| Crystal | Symmetry | System | Method | Remark | Surface formation energy [J/m²] |
|---|---|---|---|---|---|
| tetragonal O4 Si1 Zr1 | I-4m2, no. 119 | (100)-oriented surface, 7.4 Å film | DFT (PBE) | doubtful: it includes the strain energy of another functional's geometry | 0.62 |